Calculated properties

Formula & Space group & Method & Result \\
\hline
Sc-Ti-Al compound Sc₄TiAl & Cmmm, No. 65 & r²SCAN & 3d orbital population per Sc atom (occupied states) 1.9; centre of gravity of the occupied Sc 3d states with respect to the Fermi energy -1.07 eV; 3d orbital population per Ti atom (occupied states) 2.8; centre of gravity of the occupied Ti 3d states with respect to the Fermi energy -1.21 eV; 3p orbital population per Al atom (occupied states) 2.8; centre of gravity of the occupied Al 3p states with respect to the Fermi energy -2.01 eV \\
Y-Ir compound YIr₂ & P6₃/mmc, No. 194 & r²SCAN & 4d orbital population per Y atom (occupied states) 2.1; centre of gravity of the occupied Y 4d states with respect to the Fermi energy -3.03 eV; 5d orbital population per Ir atom (occupied states) 7.9; centre of gravity of the occupied Ir 5d states with respect to the Fermi energy -3.27 eV \\
Ce2Ir3Cu & R-3m & r²SCAN & 3d orbital population per Cu atom (occupied states) 9.6; centre of gravity of the occupied Cu 3d states with respect to the Fermi energy -3.40 eV \\
double perovskite FeMn₂O₆Sb & - & r2SCAN+U & 3d orbital population per Mn atom (occupied states) 5.2; mean energy of the filled manganese 3d states measured from the valence band edge -2.22 eV; 3d orbital population per Fe atom (occupied states) 5.6; mean energy of the filled iron 3d states measured from the valence band edge -6.39 eV; 5s orbital population per Sb atom (occupied states) 0.7; mean energy of the filled antimony 5s states measured from the valence band edge -8.98 eV \\
Ti-Cr-Mn-Al compound TiCrMnAl & F-43m, No. 216 & r²SCAN & 3p orbital population per Al atom (occupied states) 2.7; centre of gravity of the occupied Al 3p states with respect to the Fermi energy -2.77 eV \\
Ba2PaScAs4 & P2/m & r2SCAN+rVV10 & 5p orbital population per Ba atom (occupied states) 6.0; mean energy of the filled barium 5p states measured from the valence band edge -13.17 eV; 6d orbital population per Pa atom (occupied states) 2.9; 5f orbital population per Pa atom (occupied states) 1.6; mean energy of the filled protactinium 5f states measured from the valence band edge -1.04 eV; 3d orbital population per Sc atom (occupied states) 1.6 \\
Sc-Ni-Cu compound Sc₄Ni₃Cu & P4/mmm, No. 123 & r²SCAN & 3d orbital population per Sc atom (occupied states) 2.0; centre of gravity of the occupied Sc 3d states with respect to the Fermi energy -2.15 eV; 3d orbital population per Ni atom (occupied states) 8.9; centre of gravity of the occupied Ni 3d states with respect to the Fermi energy -2.14 eV; 3d orbital population per Cu atom (occupied states) 9.7; centre of gravity of the occupied Cu 3d states with respect to the Fermi energy -3.33 eV \\
HgCdZnF₆ (mercury cadmium zinc fluoride) & P-31c, No. 163 & r²SCAN & 2p orbital population per F atom (occupied states) 5.8; mean energy of the filled fluorine 2p states measured from the valence band edge -2.34 eV \\
Sc₁₂Co₆Sb (scandium cobalt antimonide) & Im-3, No. 204 & r²SCAN & 3d orbital population per Sc atom (occupied states) 1.9; centre of gravity of the occupied Sc 3d states with respect to the Fermi energy -1.58 eV; 3d orbital population per Co atom (occupied states) 8.0; centre of gravity of the occupied Co 3d states with respect to the Fermi energy -1.96 eV; 5s orbital population per Sb atom (occupied states) 1.6; centre of gravity of the occupied Sb 5s states with respect to the Fermi energy -10.23 eV \\
V2O3F3 & P1 & r2SCAN+U & 3d orbital population per V atom (occupied states) 2.8; mean energy of the filled vanadium 3d states measured from the valence band edge -4.17 eV; 2p orbital population per O atom (occupied states) 4.6; mean energy of the filled oxygen 2p states measured from the valence band edge -3.50 eV; 2p orbital population per F atom (occupied states) 5.6; mean energy of the filled fluorine 2p states measured from the valence band edge -4.92 eV \\
Sr-Rh-Sn-Bi compound Sr₂Rh₄Sn₃Bi & P-4m2, No. 115 & r²SCAN & 4d orbital population per Rh atom (occupied states) 8.6; centre of gravity of the occupied Rh 4d states with respect to the Fermi energy -2.35 eV; 5s orbital population per Sn atom (occupied states) 1.5; centre of gravity of the occupied Sn 5s states with respect to the Fermi energy -7.84 eV; 5p orbital population per Sn atom (occupied states) 2.8; centre of gravity of the occupied Sn 5p states with respect to the Fermi energy -3.04 eV \\
Tm₆UO₁₂ (thulium uranium oxide) & R-3, No. 148 & r²SCAN & 2p orbital population per O atom (occupied states) 4.8; mean energy of the filled oxygen 2p states measured from the valence band edge -1.82 eV \\
KAsClF3 & P-1 & r²SCAN & 3p orbital population per Cl atom (occupied states) 5.6; mean energy of the filled chlorine 3p states measured from the valence band edge -0.77 eV; 2p orbital population per F atom (occupied states) 5.6; mean energy of the filled fluorine 2p states measured from the valence band edge -4.32 eV \\
Sc-Rh-Cu compound Sc₈RhCu₂ & C2/m, No. 12 & r²SCAN & 3d orbital population per Sc atom (occupied states) 1.9; centre of gravity of the occupied Sc 3d states with respect to the Fermi energy -1.41 eV; 4d orbital population per Rh atom (occupied states) 8.4; centre of gravity of the occupied Rh 4d states with respect to the Fermi energy -3.03 eV; 3d orbital population per Cu atom (occupied states) 9.6; centre of gravity of the occupied Cu 3d states with respect to the Fermi energy -3.54 eV \\
W-Rh compound WRh₂ & Pnma, No. 62 & r²SCAN & 5d orbital population per W atom (occupied states) 4.8; centre of gravity of the occupied W 5d states with respect to the Fermi energy -3.25 eV; 4d orbital population per Rh atom (occupied states) 8.2; centre of gravity of the occupied Rh 4d states with respect to the Fermi energy -3.39 eV \\
Ba₂NiUO₆ (barium nickel uranium oxide) & Fm-3m, No. 225 & r2SCAN+U & 5p orbital population per Ba atom (occupied states) 5.9; mean energy of the filled barium 5p states measured from the valence band edge -11.28 eV; 3d orbital population per Ni atom (occupied states) 8.2; mean energy of the filled nickel 3d states measured from the valence band edge -2.79 eV; 6d orbital population per U atom (occupied states) 1.9; mean energy of the filled uranium 6d states measured from the valence band edge -3.57 eV \\
Hf4ZnGa10Al & P4mm & r²SCAN & 4p orbital population per Ga atom (occupied states) 2.1; centre of gravity of the occupied Ga 4p states with respect to the Fermi energy -4.05 eV; 3p orbital population per Al atom (occupied states) 1.9; centre of gravity of the occupied Al 3p states with respect to the Fermi energy -4.42 eV \\
La₂YTe₄ (lanthanum yttrium telluride) & I-42d, No. 122 & r2SCAN+rVV10 & 5p orbital population per Te atom (occupied states) 4.5; centre of gravity of the occupied Te 5p states with respect to the Fermi energy -4.00 eV \\
MnSc2SnO6 & R3 & r2SCAN+U & 3d orbital population per Mn atom (occupied states) 5.2; mean energy of the filled manganese 3d states measured from the valence band edge -2.19 eV; 3d orbital population per Sc atom (occupied states) 1.2; mean energy of the filled scandium 3d states measured from the valence band edge -3.72 eV; 5s orbital population per Sn atom (occupied states) 0.6; mean energy of the filled tin 5s states measured from the valence band edge -7.35 eV \\
CaLa2Zn2 & P4/mbm & r²SCAN & 5d orbital population per La atom (occupied states) 2.8; centre of gravity of the occupied La 5d states with respect to the Fermi energy -1.21 eV; 4f orbital population per La atom (occupied states) 0.1; centre of gravity of the occupied La 4f states with respect to the Fermi energy -0.78 eV; 3d orbital population per Zn atom (occupied states) 9.9; centre of gravity of the occupied Zn 3d states with respect to the Fermi energy -7.13 eV \\
Na₆OsO₆ (sodium osmium oxide) & R-3, No. 148 & r²SCAN & 5d orbital population per Os atom (occupied states) 5.1; mean energy of the filled osmium 5d states measured from the valence band edge -5.08 eV; 2p orbital population per O atom (occupied states) 5.1; mean energy of the filled oxygen 2p states measured from the valence band edge -3.06 eV \\
Sc5Co2Bi & I4/mcm & r²SCAN & 6p orbital population per Bi atom (occupied states) 4.1; centre of gravity of the occupied Bi 6p states with respect to the Fermi energy -3.14 eV \\
C₅H₅CoN₇O₂ & P2₁/c, No. 14 & r2SCAN+rVV10 & 3d orbital population per Co atom (occupied states) 7.3; mean energy of the filled cobalt 3d states measured from the valence band edge -1.88 eV; 2p orbital population per C atom (occupied states) 2.5; mean energy of the filled carbon 2p states measured from the valence band edge -5.76 eV; 2p orbital population per O atom (occupied states) 4.8; mean energy of the filled oxygen 2p states measured from the valence band edge -4.97 eV \\
Hg₂O₄Te & C2/c, No. 15 & r2SCAN+rVV10 & 5d orbital population per Hg atom (occupied states) 9.9; mean energy of the filled mercury 5d states measured from the valence band edge -5.26 eV; 5s orbital population per Te atom (occupied states) 0.7; mean energy of the filled tellurium 5s states measured from the valence band edge -10.25 eV; 5p orbital population per Te atom (occupied states) 1.3; mean energy of the filled tellurium 5p states measured from the valence band edge -5.97 eV \\
Mn-Ga-Al compound Mn₃Ga₂Al & Cmmm, No. 65 & r²SCAN & 3d orbital population per Mn atom (occupied states) 5.8; centre of gravity of the occupied Mn 3d states with respect to the Fermi energy -2.48 eV; 4s orbital population per Ga atom (occupied states) 1.1; centre of gravity of the occupied Ga 4s states with respect to the Fermi energy -7.25 eV; 4p orbital population per Ga atom (occupied states) 2.6; centre of gravity of the occupied Ga 4p states with respect to the Fermi energy -3.76 eV \\
Pd4Sb & I4/m & r²SCAN & 4d orbital population per Pd atom (occupied states) 9.4; centre of gravity of the occupied Pd 4d states with respect to the Fermi energy -2.78 eV; 5s orbital population per Sb atom (occupied states) 1.5; centre of gravity of the occupied Sb 5s states with respect to the Fermi energy -10.40 eV; 5p orbital population per Sb atom (occupied states) 3.2; centre of gravity of the occupied Sb 5p states with respect to the Fermi energy -4.70 eV \\
double perovskite Lu₂MnNiO₆ & - & r2SCAN+U & 3d orbital population per Mn atom (occupied states) 4.8; mean energy of the filled manganese 3d states measured from the valence band edge -4.01 eV; 2p orbital population per O atom (occupied states) 5.0; mean energy of the filled oxygen 2p states measured from the valence band edge -2.78 eV \\
KBaBiO₄ (potassium barium bismuth oxide) & I4mm, No. 107 & r²SCAN & 3p orbital population per K atom (occupied states) 6.0; mean energy of the filled potassium 3p states measured from the valence band edge -11.70 eV; 5p orbital population per Ba atom (occupied states) 5.9; mean energy of the filled barium 5p states measured from the valence band edge -10.45 eV; 6s orbital population per Bi atom (occupied states) 1.0; mean energy of the filled bismuth 6s states measured from the valence band edge -8.37 eV \\
Ba₄PuN₅ (barium plutonium nitride) & I4, No. 79 & r²SCAN & 5p orbital population per Ba atom (occupied states) 5.9; mean energy of the filled barium 5p states measured from the valence band edge -12.82 eV; 6d orbital population per Pu atom (occupied states) 2.1; mean energy of the filled plutonium 6d states measured from the valence band edge -2.68 eV; 5f orbital population per Pu atom (occupied states) 5.0; mean energy of the filled plutonium 5f states measured from the valence band edge -1.57 eV \\
BiAlSe₂ (bismuth aluminum selenide) & C2/c, No. 15 & r2SCAN+rVV10 & 6s orbital population per Bi atom (occupied states) 1.9; centre of gravity of the occupied Bi 6s states with respect to the Fermi energy -10.82 eV; 6p orbital population per Bi atom (occupied states) 2.8; centre of gravity of the occupied Bi 6p states with respect to the Fermi energy -2.76 eV; 3p orbital population per Al atom (occupied states) 1.8; 4p orbital population per Se atom (occupied states) 4.6 \\
Ti-Pt-Cu compound Ti₅Pt₆Cu & Immm, No. 71 & r²SCAN & 3d orbital population per Ti atom (occupied states) 2.9; centre of gravity of the occupied Ti 3d states with respect to the Fermi energy -2.40 eV; 5d orbital population per Pt atom (occupied states) 8.9; centre of gravity of the occupied Pt 5d states with respect to the Fermi energy -4.25 eV; 3d orbital population per Cu atom (occupied states) 9.7; centre of gravity of the occupied Cu 3d states with respect to the Fermi energy -2.97 eV \\
BiTiTaO6 & P-31c & r²SCAN & 6s orbital population per Bi atom (occupied states) 1.8; mean energy of the filled bismuth 6s states measured from the valence band edge -8.72 eV; 6p orbital population per Bi atom (occupied states) 1.1; mean energy of the filled bismuth 6p states measured from the valence band edge -4.87 eV; 3d orbital population per Ti atom (occupied states) 1.9; mean energy of the filled titanium 3d states measured from the valence band edge -4.28 eV \\